Task: estimate the r2SCAN on HSE06 geometries result for a defect pair of an oxygen self-interstitial and gallium at the aluminum position in alpha-aluminium oxide [R-3c] (charge -1, spin 1/2, about C1 symmetry, nucleus: O with 3 Al at 1.81 to 1.96 Å and 1 Ga at 1.91 Å, 3.86 Å from the atom with the most spin) (remark: this charge is never the stable one; in a test radical the isotropic part was over 25% off the all-electron value).
Answer: isotropic ¹⁷O hyperfine coupling a -31.6 MHz and axial ¹⁷O hyperfine coupling b (A∥ = a + 2b) -9.01 MHz

Task: estimate the DD-PBE0 on HSE06 geometries result for a defect pair of interstitial copper and silicon at the hafnium position in m-hafnium dioxide (charge 0, spin 1/2, about C1 symmetry, nucleus: O with 1 Si at 1.64 Å and 2 Hf at 2.08 to 2.19 Å, 3.1 Å from the atom with the most spin).
Answer: isotropic ¹⁷O hyperfine coupling a -37.9 MHz, axial ¹⁷O hyperfine coupling b (A∥ = a + 2b) -5.52 MHz, quadrupole coupling eQVzz/h of ¹⁷O -2.71 MHz and net spin on the atom (in its Voronoi cell) 0.033 electrons

Task: estimate the r2SCAN on HSE06 geometries result for a defect pair of magnesium at the zirconium position and chlorine at the oxygen position in baddeleyite (zirconium oxide) (charge 0, spin 1/2, on the O site with 3 Zr at a mean 2.09 Å, about C1 symmetry, nucleus: O with 3 Zr at 2.05 to 2.13 Å, 2.69 Å from the atom with the most spin) (remark: this charge is never the stable one; in a test radical the isotropic part was over 25% off the all-electron value).
Answer: isotropic ¹⁷O hyperfine coupling a -8.21 MHz and axial ¹⁷O hyperfine coupling b (A∥ = a + 2b) -7.02 MHz